Calculated properties

Within a mean-field microkinetic model on r²SCAN+rVV10//rev-vdW-DF2 (worse than guessing on published processes), Mo thermal ALD on Mo(321) with Mo(C6H6)2 as the precursor and HCOOH as the co-reactant (doses: 10 Pa for 2 s then 100 Pa for 10 s, with 5 s purges) (remark: this model missed its lab check; every site acts as a step edge in the model; the precursor already loosens a ligand as it lands; the model has no sink for the precursor's carbon, so any that stays limits growth; saturation is unsure, as dense layers rebuild the surface; self-limited growth) is found to have a net Mo GPC at 400 °C of 1.6 atoms/nm².
Within a mean-field microkinetic model on optB88-vdW//rev-vdW-DF2 (worse than guessing on published processes), MoSi2 thermal ALD with alternating Mo(C6H6)2 and SiH4 pulses, Mo(C6H6)2 first, on Si-terminated tetragonal MoSi2(112) (doses: 10 Pa for 2 s then 100 Pa for 10 s, with 5 s purges) (remark: this model missed its lab check; the model has no sink for the precursor's carbon, so any that stays limits growth; saturation is unsure, as dense layers rebuild the surface; self-limited growth, with solid SiC favoured) is found to have a net Mo GPC at 300 °C of 0.20 atoms/nm² and a net Si GPC at 300 °C of 0.40 atoms/nm².